DFT results

With r2SCAN+rVV10, we obtain for chalcopyrite silver thioaluminate a modulus of rigidity of 19 GPa and a modulus of elasticity in tension of 52 GPa.

Calculations on CeMg6Zn3 in P6/mmm with DFT-PBEsol yield a log₁₀(T_K/K) of 2.2, an empty-shell (4f⁰) fraction of cerium in the Kondo model of 7 % and an average 4f hybridisation strength Δ in the 3 eV window just below E_F of 46 meV.

Calculations on LaTl2 in Cmmm with DFT-r2SCAN yield a theoretical density of 10.15 g/cm3, an E_hull (compound itself excluded from the hull) of 52 meV/atom, a cohesive energy per atom of 3.15 eV/atom and a DOS at the Fermi level of 0.58 per eV per atom.

Calculations on samarium disulfide in P21/c, No. 14 with r2SCAN+rVV10 yield a modulus of rigidity of 49 GPa and a modulus of elasticity in tension of 123 GPa.

With DFT-r2SCAN, we obtain for sodium aluminum tetrafluoride in Cmcm, No. 63 a modulus of rigidity of 45 GPa and a modulus of elasticity in tension of 112 GPa.

Calculations on LaMnGeO in P4/nmm, No. 129 with DFT-r2SCAN yield a formation energy of -1.8 eV/atom.

Calculations on Cs2CoVCl6 in Pmma, No. 51 with DFT-r2SCAN yield a magnetization M of 0.0 μB per atom.

Calculations on ThPtAl in Pnma, No. 62 with DFT-r2SCAN yield a theoretical density of 11.77 g/cm3, an E_hull (compound itself excluded from the hull) of 59 meV/atom, a cohesive energy per atom of 6.17 eV/atom and a DOS at the Fermi level of 0.80 per eV per atom.

With the RPA on formation and cohesion (on PBE's orbitals), we obtain for ZrNH in F-43m a compound formation energy from RPA total energies of -1.15 eV/atom and a cohesive energy E_coh from ACFDT-RPA of 5.49 eV/atom.

When AgBiTe2 (room-temperature phase, hexagonal) is measured, the density is 8.3 g/cm³ (298 K, not thermodynamically stable, X-ray). Calculations on silver bismuth ditelluride in Fd-3m, No. 227 with DFT-r2SCAN yield a theoretical density of 8.00 g/cm3, an E_hull (compound itself excluded from the hull) of 24 meV/atom and a cohesive energy per atom of 2.60 eV/atom.

Calculations on AgYS2 in R-3m, No. 166 with DFT-PBE yield a computed bandgap of 2.2 eV.

Calculations on Ce3PaSc2 in I41/amd, No. 141 with DFT-r2SCAN yield a computed bandgap of 0.0 eV.

Calculations on KNaCu2O4 in P2/m, No. 10 with DFT-HSE06 yield a computed bandgap of 2.3 eV.

Calculations on TlPdCrF6 in F-43m, No. 216 with r2SCAN+U yield a mean atomic volume of 15 A^3/atom.

Calculations on UCo2BeSi in P4/nmm, No. 129 with DFT-r2SCAN yield a computed bandgap of 0.0 eV.

Calculations on Rb4Fe2O3 in C2/m, No. 12 with DFT-r2SCAN yield a theoretical density of 3.78 g/cm3, an E_hull (compound itself excluded from the hull) of 127 meV/atom and a cohesive energy per atom of 3.41 eV/atom.

Calculations on Li3ZnInSi2 in R3m, No. 160 with r2SCAN+rVV10 yield a magnetization M of 0.0 μB per atom.

Calculations on ScPtBi in F-43m, No. 216 with DFT-r2SCAN yield an energy required to release solid Sc of 2.42 eV/atom.

With DFT-r2SCAN, we obtain for Th4BC2 in I4/mmm, No. 139 a mean atomic volume of 21 A^3/atom.

With DFT-r2SCAN, we obtain for Li4GeO3(O2) in C2/m a mean atomic volume of 8 A^3/atom.

With DFT-HSE06, we obtain for Tl2Ca(CO3)2 in R-3m, No. 166 a computed lowest direct bandgap of 4.94 eV.

With DFT-r2SCAN, we obtain for PdBeAs in F-43m, No. 216 a mean atomic volume of 15 A^3/atom.

Calculations on Th2NH3 in P-3m1, No. 164 with DFT-r2SCAN yield a modulus of rigidity of 61 GPa and a modulus of elasticity in tension of 161 GPa.

Calculations on La4O4Te3I4 in P2 with DFT-HSE06 yield a computed lowest direct bandgap of 2.06 eV.